[r²SCAN] ZnTi₅N₆ in C2/m, neutral Vac_N center: change of the net moment by a vacancy = 0.00 μB
[HSE06, as a correction to r2SCAN+rVV10] CoC₂N₄H₂ in Pnnm, (101) slab (remark: the crystal distorts in a learned potential): ionisation energy by HSE06 = 5.91 eV, electron affinity by HSE06 = 2.66 eV
[the study of a defect (r2SCAN, against HSE06's band edges)] α-SrSiO₃ in C2/c, Pᵢ center: defect's formation energy in mid-gap, under the growth that favours it = 3.85 eV, interstitial's formation energy in mid-gap, from its element = 3.85 eV
[r2SCAN+rVV10] Li₂CdCl₄ in Imma: volume = 21.1 Å³/atom